Computed values

- hexagonal HfB2 (P6/mmm), vacancy-assisted Si migration, substitutional on the Hf site, paired with V_Hf: PBEsol on r2SCAN geometries (remark: not checked against measurements; activation energies built on it missed their lab check) barrier to migration parallel to the (001) plane 4.88 eV, upper bound on the migration barrier for three-dimensional diffusion 8.53 eV, maximum saddle-point energy of the dopant-moving jumps, with the lowest dopant–vacancy pair as zero 4.88 eV
- amorphous ternary oxide containing indium and zinc in a mole ratio of 1 to 3, Zn atom (bonded to 4 O at 2.00 to 2.08 Å), no defects, quench #5: HSE06 on r2SCAN geometries (remark: such values missed their lab check; a learned potential made the glass) C_Q (e²qQ/h) of ⁶⁷Zn 13.3 MHz
- β-Si3N4 (P6_3/m), Si-site Hg (Hg_{Si}), charge -3, spin 1/2, about Cs symmetry, nucleus: N with 3 Si at 1.74 to 1.79 Å, 2.61 Å from the atom with the most spin: HSE06 (remark: this charge is never the stable one) ¹⁴N A-tensor eigenvalue of smallest magnitude 4.71 MHz, ¹⁴N principal hyperfine coupling constant (middle by magnitude) 4.72 MHz, largest-magnitude principal value of the ¹⁴N hyperfine tensor 18.1 MHz, core spin-polarisation contribution to the ¹⁴N Fermi contact term -4.36 MHz
- wurtzite GaN (P63mc), Sn on Ga's site next to a vacancy of Ga, charge 0, spin 1, about Cs symmetry: HSE06 spin population summed over all Ga atoms -0.02 electrons, spin population summed over all N atoms 2.02 electrons, spin population summed over all Sn atoms 0.00 electrons
- amorphous In-Zn oxide (In:Zn = 2:1), O atom (of a hydroxyl; neighbours In at 2.19 Å (which has 6 O), In at 2.23 Å (5 O), In at 2.23 Å (5 O); H at 0.986 Å; 0.99 Å from the defect) at interstitial H (charge +1; as a hydroxyl; nearest metals Zn at 2.3 Å, In at 2.6 Å, In at 2.7 Å, In at 2.7 Å and In at 2.8 Å), 1 eV broadening, energy scale calibrated to ZnO's measured peak: r2SCAN with a full core hole (remark: not checked against measurements; a learned potential made the glass; the structure isn't a minimum in HSE06) absolute height of the 1st of 4 peaks in the oxygen K-edge absorption spectrum 0.78 Mb, X-ray absorption cross-section σ at the 2nd of 4 O K-edge peaks 1.11 Mb, peak absorption cross section σ_peak at the oxygen K edge (3rd peak out of 4) 1.15 Mb, O K-edge NEXAFS peak height (absolute cross section, 4th of 4 peaks) 0.42 Mb
- normal-density amorphous SiO2 generated by bond switching, reaction Si-O + HBr → Si-Br + H-O of one molecule with one Si-O bond, attack on the Si of an SiO4 unit at one 1.62 Å bond chosen for a low saddle point, leaving O shared by 2 Si with a bridging angle of 122°: rev-vdW-DF2 on r2SCAN+rVV10 geometries (remark: barely checked against measurements; the glass is a bond-switching model; probably about 0.2 eV too low, to judge by coupled cluster on molecules; the attacked bond doesn't fully break) saddle-point energy (isolated molecule + pristine glass taken as zero) 0.68 eV, transition-state energy above the molecule's lowest state beside the bond 0.39 eV
- uncovered Ru(0001) substrate, one impact of a neutral 25 eV O atom, normal incidence, aimed 0.1 Å from the topmost Ru atom, impact parameters 0.10 Å to top-layer Ru and 1.48 Å to Ru lying 2.0 Å below the top, slab temperature 0 K, at maximum force on the projectile: PBEsol on r2SCAN geometries (remark: not checked against measurements; the pseudopotentials make the closest collision's repulsion too high; one trajectory, not a mean) PE vs. resting slab + distant projectile 21.20 eV
- gas-phase reaction [InMe2(NEt2)]2 → 2 InMe2(NEt2): a collision-limit estimate on ωB97M-V//PBE0-D3(BJ) (remark: not checked against measurements) log10 of the upper-bound first-order rate constant (s⁻¹) in the high-pressure limit at 200 °C -2.2, log10 of the upper-bound first-order rate constant (s⁻¹) in the high-pressure limit at 300 °C 1.7
- amorphous mixed oxide of indium, gallium and zinc in the atomic proportions 3:2:1, O atom (bonded to 2 In, 1 Ga and 1 Zn at 1.90 to 2.23 Å), no defects, quench #8: r2SCAN (remark: such values missed their lab check; a learned potential made the glass) nuclear quadrupole coupling constant C_Q of ¹⁷O 1.81 MHz, EFG asymmetry parameter η 0.39
- the reaction SiH3CH3* → SiH2CH3* + H* on Si-terminated PtSi(011) (axes b < a < c) precovered with 15.8 Si per nm², 1.58 nm² cell: optB88-vdW//rev-vdW-DF2 (remark: not checked against measurements; the surface itself rearranges; the layer rearranges into a lower form than its reference; an adsorbed state may be short-lived; the search may have missed a lower arrangement of the layer) reaction energy with each species adsorbed separately -1.48 eV
- amorphous ternary oxide containing indium and zinc in a mole ratio of 1 to 1, O atom (bonded to 3 In and 1 Zn; 3.93 Å from the defect) at interstitial H (charge +1; as a hydroxyl; nearest metals In at 2.6 Å, In at 2.7 Å, In at 2.7 Å, In at 2.8 Å and In at 2.9 Å): r2SCAN (remark: such values missed their lab check; a learned potential made the glass) nuclear quadrupole coupling constant C_Q of ¹⁷O -2.41 MHz, EFG asymmetry parameter η 0.26
- dangling bond on an N atom bonded to two Si and one Ga, near Si3N4/polar-Al0.25Ga0.75N interfaces, 1.3 Å into the amorphous Si3N4 from interface 1, the metal face, (0001), of Al0.25Ga0.75N against Si3N4, Fermi level at the VBM of Al0.25Ga0.75N, against H2 molecules: HISS (remark: one site in one model; the carrier is trapped on other atoms nearby; not checked against measurements) formation energy of the charge state 0 defect from the hydrogen-passivated site 2.28 eV